DFT results

Formula  Symmetry  System  Theory  Remark  Result
(100) YSc2Sb3 surface  I4/mmm  8.4 Å thick film  r²SCAN+SOC  -  theoretical bandgap 0.00 eV
trihafnium tetranitride  R-3m  -  r²SCAN+SOC  doubtful: it includes the strain energy of another functional's geometry  ΔH_f -1.79 eV atom⁻¹
(100) In2GaPSb2 surface  I-4m2  10.9 Å thick film  r²SCAN  -  nearest-neighbor distance averaged over all atoms 2.612 angstrom; distance between the top and bottom atomic planes of the slab 9.570 angstrom; shortest interatomic contact 2.519 angstrom
BaPdS6  P-1  -  r²SCAN  -  volume 30.0 A^3/atom
InAuNiSn  C2/m  -  HSEsol  -  theoretical bandgap 0.00 eV
(101) TaRh surface  P4/mmm  18.2 Å thick film  HSE06  doubtful: it includes the strain energy of another functional's geometry  surface energy per unit area 2.42 J m-2
Ti4RuCoCu2  P4mm  -  r²SCAN  doubtful: it includes the strain energy of another functional's geometry  ΔH_f -0.18 eV atom⁻¹
CoFe3PtNi3  Cm  -  PBEsol+DMFT  -  long-time d-shell moment in the paramagnet (maximum over sites) 2.215 Bohr magnetons; largest instantaneous d-electron local moment 2.586 Bohr magnetons
MgVRuCo  F-43m  neutral Mg-on-Co antisite, 32-atom cell  r²SCAN  -  average outward displacement of the defect's nearest neighbors 0.063 angstrom; displacement d_max of the most displaced host atom 0.072 angstrom
β′-Mg9Si5  -  Ru_{Si} center (site 1 of 3), 1/10 substitution  TM  -  DOS near E_F (about ±0.4 eV) 0.314 states/eV per atom
(010) Ti2VSi2Ge surface  Cmmm  8.6 Å thick film  optB88-vdW  doubtful: it includes the strain energy of another functional's geometry  surface energy per unit area 1.25 J m-2
Au3Ag4Sn2  C2/m  -  PBEsol  without LO-TO splitting  highest phonon wavenumber at q = 0 (without LO–TO splitting) 142 cm-1